Calculated properties

- the reaction BH3* → BH2* + H* on Mo(321) precovered with 10.8 F per nm², 1.11 nm² cell: harmonic transition-state theory on RPBE//rev-vdW-DF2 (remark: any barrier to entering the layer is left out) log10 of the reaction probability per collision from the gas (300 °C, if the layer doesn't block it) 0.0
- *CH3CH2I → *C2H5 + *I on PF3*-precovered Rh(111), 3.0 PF3* nm⁻², 1.01 nm² cell: harmonic transition-state theory on rev-vdW-DF2 (remark: this method missed its lab check on clean surfaces' barriers; any barrier to entering the layer is left out) log10 of the reaction probability per collision from the gas (300 °C, if the layer doesn't block it) 0.0
- reaction Ir(EtCp)(cod)* → Ir(cyclo[C(CHCH3)CHCHCHCH])(cod)* + H* on Ir(211) precovered with 1.1 (EtCp) per nm², 1.82 nm² cell, cod: 1,5-cyclooctadiene: harmonic transition-state theory on optB88-vdW//rev-vdW-DF2 (remark: the same calculation in rev-vdW-DF2 missed its lab check on clean surfaces' barriers; the layer rearranges into a higher form than its reference, and a lower one may exist; the search may have missed a lower arrangement of the layer; any barrier to entering the layer is left out; may be too fast, as any rise to the separated fragments isn't counted) log10 of the reaction probability per collision from the gas (300 °C, if the layer doesn't block it) 0.0